DFT results

## slab model of the tetragonal HfO2 (110) surface (P42/nmc, free-standing, 4 cation layers), lattice allowed to relax in the film plane, symmetry kept fixed, areas evaluated as cut, nothing adsorbed, axes of the 3.6 × 3.6 × 5.2 Å cell
one-shot HSE06 on r²SCAN+rVV10 orbitals and geometries results
remark: this method missed its lab check; keeps its phase only while its symmetry is held; the k-mesh can miss a band edge
ionization energy (IE) from the bulk VBM to the mean vacuum level of the two faces: 9.15 eV

## a free-standing (111) film of 3 cation layers cut from monoclinic (P21/c) Hf0.5Zr0.5O2, Hf and Zr in alternate planes, bare
one-shot HSE06 on r²SCAN+rVV10 orbitals and geometries results
remark: this method missed its lab check; the k-mesh can miss a band edge
ionization energy (IE) from the bulk VBM to the mean vacuum level of the two faces: 8.02 eV

## slab model of the monoclinic ZrO2 (010) surface (P21/c, free-standing, 6 cation layers), 1 NH3(ads) per side per cell, cell area 27 Å²
HSE06 on r²SCAN+rVV10 geometries results
remark: this method missed its lab check; sensitive to the arrangement of H; the k-mesh can miss a band edge
ionization energy (IE) from the bulk VBM to the mean vacuum level of the two faces: 7.38 eV